| Crystal | Case | Theory | Remark | Energy relative to AbC AccA stacking [meV per unit cell] | Distance from the top atomic plane of the lower layer to the bottom atomic plane of the upper layer [angstrom] | Electrostatic potential offset between vacuum plateaus (top minus bottom) [mV] | Interlayer shear frequency ω_S in the rigid-layer model [1/cm] | LB mode frequency (rigid-layer approximation) [1/cm] |
|---|---|---|---|---|---|---|---|---|
| antiparallel GaSe-type AlSe/ZrS₂ heterobilayer (AlSe on top) in AbC/BaaB stacking | sites lettered from the bottom, anions in capitals, strained to a common lattice | LDA | not checked against measurements | 21.85 | 3.051 | 47.8 | 11.7 | 33.7 |